Formula, Symmetry, Theory, Remark, Energy of formation [eV per atom], experiment
Hf1 N3 Ti2, "Immm, No. 71", RPBE, doubtful: it includes the strain energy of another functional's geometry, -1.7, -
Hf1 Pt1 Si1, "Pnma, No. 62", SevenNet-l3i5 (machine-learned potential), -, -1.1, -
As2 Co1 Eu1 Mn1, "I-4m2, No. 119", GGA-PBEsol, -, -0.7, -
Bi1 Br6 Sb1, "C2, No. 5", GGA-PBE, doubtful: it includes the strain energy of another functional's geometry, -0.8, -
Ca2MgNi3H9, P-3m1, GGA-PBEsol, -, -0.5, -
SiO2, P6222, GGA-PBEsol, -, -2.9, SiO2 (phase not stated): formation enthalpy -910.9 kJ/mol (298 K)
Co2 Ni1 Si6, "I4/mmm, No. 139", GGA-PBE, -, -0.5, -
Mo1 Nb2 Si8 Ti1, "C222, No. 21", GGA-PBE, doubtful: it includes the strain energy of another functional's geometry, -0.5, -